[r²SCAN+rVV10] RbKPdSe6 (P42/m): E_f = -0.61 eV atom⁻¹
[PBE] rhombohedral Al1 Be1 Sc1 (R3̄m): E_f = -0.27 eV atom⁻¹
[r2SCAN] triclinic Mn3 Na1 O6 (P1): E_f = -2.03 eV atom⁻¹
[r²SCAN+rVV10] monoclinic Bi2 Mn1 O4 (P2₁): E_f = -1.43 eV atom⁻¹
[r2SCAN] orthorhombic Ca3 Ge12 Lu5 Ni4 (Pmmm): E_f = -0.68 eV atom⁻¹
[r2SCAN] Na9GaS6 (I-4): E_f = -1.21 eV atom⁻¹
[PBE] tetragonal Pt1 V2 (P4/nmm): E_f = -0.14 eV atom⁻¹
[r2SCAN] monoclinic F5 Fe1 H2 (C2/c): E_f = -2.10 eV atom⁻¹